DFT results

Calculations on SnCdPb₂Te₄ [R3m] (at 2 GPa) with HSE06 yield a calculated Eg (direct) of 0.874 eV.
Calculations on BaCaZnS3 [Cmcm] with HSE12s yield a calculated Eg (direct) of 3.325 eV.
With HSE12s, we obtain for Hg₂CdMgSe₄ [I4̄2m] a calculated Eg (direct) of 1.207 eV.
Calculations on Zn₂Sn₂TeSSe₂ [P3m1] with HSE06 yield a calculated Eg (direct) of 0.381 eV.
With LDA, we obtain for Y₂Si₂S₇ [C2/m] a calculated Eg (direct) of 1.784 eV.
Calculations on 6H-ZnS [P63mc] with MN12-SX yield a calculated Eg (direct) of 3.130 eV. When ZnS (P63mc) is measured, the band gap is 3.84 eV (6H).
Calculations on Bi₂Ba₅OTe [P4/mmm] with MN12-SX yield a calculated Eg (direct) of 1.000 eV.
Calculations on SnTe₂ [P2₁/c] with HSE06+D3 yield a calculated Eg (direct) of 1.444 eV.